Calculations on PdOsSc2 (P4/mmm) (on the lattice of Sc2OsNi) with HSEsol yield an elastic constant C33 of 323.7 GPa, an elastic constant C44 of 77.75 GPa, a Poisson's ratio (Hill average) of 0.305, a longitudinal speed of sound in a polycrystal of 5.566 km/s, a transverse speed of sound in a polycrystal of 2.950 km/s and an elastic Debye temperature of 392.3 K. Calculations on Mg2PdAl (P63/mmc) with HSE06 yield an elastic constant C33 of 114.4 GPa, an elastic constant C44 of 51.75 GPa, a Poisson's ratio (Hill average) of 0.268, a longitudinal speed of sound in a polycrystal of 5.726 km/s, a transverse speed of sound in a polycrystal of 3.223 km/s and an elastic Debye temperature of 407.2 K. With PBEsol, we obtain for MgNi2B2 (I4/mmm) an elastic constant C33 of 328.2 GPa, an elastic constant C44 of 97.37 GPa, a Poisson's ratio (Hill average) of 0.299, a longitudinal speed of sound in a polycrystal of 7.539 km/s, a transverse speed of sound in a polycrystal of 4.038 km/s and an elastic Debye temperature of 629.0 K. With PBEsol, we obtain for MgCdO2 (P4/nmm) an elastic constant C33 of 224.6 GPa, an elastic constant C44 of 66.20 GPa, a Poisson's ratio (Hill average) of 0.305, a longitudinal speed of sound in a polycrystal of 6.176 km/s, a transverse speed of sound in a polycrystal of 3.272 km/s and an elastic Debye temperature of 484.0 K. Calculations on Ni7Nb (P-6m2) with r2SCAN yield an elastic constant C33 of 396.2 GPa, an elastic constant C44 of 65.84 GPa, a Poisson's ratio (Hill average) of 0.338, a longitudinal speed of sound in a polycrystal of 6.005 km/s, a transverse speed of sound in a polycrystal of 2.969 km/s and an elastic Debye temperature of 442.9 K. With rVV10, we obtain for AlBi2Se4 (R-3m) (on the lattice of InBi2Se4) an elastic constant C33 of 28.70 GPa, an elastic constant C44 of 13.87 GPa and a Poisson's ratio (Hill average) of 0.275. With r2SCAN, we obtain for Ni4ZrS4 (I-42m) an elastic constant C33 of 140.0 GPa, an elastic constant C44 of 21.73 GPa, a Poisson's ratio (Hill average) of 0.400, a longitudinal speed of sound in a polycrystal of 5.237 km/s, a transverse speed of sound in a polycrystal of 2.135 km/s and an elastic Debye temperature of 282.0 K. With r2SCAN, we obtain for AgCoTi6 (I4/mmm) an elastic constant C33 of 146.1 GPa, an elastic constant C44 of 76.78 GPa, a Poisson's ratio (Hill average) of 0.329, a longitudinal speed of sound in a polycrystal of 5.806 km/s, a transverse speed of sound in a polycrystal of 2.931 km/s and an elastic Debye temperature of 388.6 K. With r2SCAN, we obtain for Al4Co3Pt (P4/mmm) an elastic constant C33 of 287.8 GPa, an elastic constant C44 of 129.7 GPa, a Poisson's ratio (Hill average) of 0.253, a longitudinal speed of sound in a polycrystal of 6.600 km/s, a transverse speed of sound in a polycrystal of 3.793 km/s and an elastic Debye temperature of 547.3 K. With optB88-vdW, we obtain for La2RbCsO4 (P-6m2) an elastic constant C33 of 110.5 GPa, an elastic constant C44 of 21.47 GPa, a Poisson's ratio (Hill average) of 0.289, a longitudinal speed of sound in a polycrystal of 4.567 km/s, a transverse speed of sound in a polycrystal of 2.487 km/s and an elastic Debye temperature of 301.9 K. With PBEsol, we obtain for Gd4Rb3CsS8 (R-3m) an elastic constant C33 of 80.31 GPa, an elastic constant C44 of 25.87 GPa, a largest spin moment on one atom of 6.928 μB, a Poisson's ratio (Hill average) of 0.251, a longitudinal speed of sound in a polycrystal of 4.070 km/s and a transverse speed of sound in a polycrystal of 2.346 km/s. Calculations on Ti8Fe6IrPt (I4/mmm) with r2SCAN yield an elastic constant C33 of 300.2 GPa, an elastic constant C44 of 79.73 GPa, a Poisson's ratio (Hill average) of 0.321, a longitudinal speed of sound in a polycrystal of 6.120 km/s, a transverse speed of sound in a polycrystal of 3.142 km/s and an elastic Debye temperature of 441.9 K. With r2SCAN, we obtain for MoTa3C4 (R-3m) an elastic constant C33 of 574.8 GPa, an elastic constant C44 of 256.4 GPa, a Poisson's ratio (Hill average) of 0.237, a longitudinal speed of sound in a polycrystal of 6.937 km/s, a transverse speed of sound in a polycrystal of 4.072 km/s and an elastic Debye temperature of 605.7 K. With rev-vdW-DF2, we obtain for ZnLaGe (P6_3/mmc) an elastic constant C33 of 105.6 GPa, an elastic constant C44 of 55.47 GPa, a Poisson's ratio (Hill average) of 0.206, a longitudinal speed of sound in a polycrystal of 4.666 km/s, a transverse speed of sound in a polycrystal of 2.840 km/s and an elastic Debye temperature of 326.4 K. With PBEsol, we obtain for Sc4PtNi2Ga (R-3m) an elastic constant C33 of 190.0 GPa, an elastic constant C44 of 40.29 GPa, a Poisson's ratio (Hill average) of 0.330, a longitudinal speed of sound in a polycrystal of 5.032 km/s, a transverse speed of sound in a polycrystal of 2.537 km/s and an elastic Debye temperature of 332.1 K. With LDA, we obtain for SiS2 (P4_2/nmc) (on the lattice of GeS2) an elastic constant C33 of 30.89 GPa and a Poisson's ratio (Hill average) of 0.215.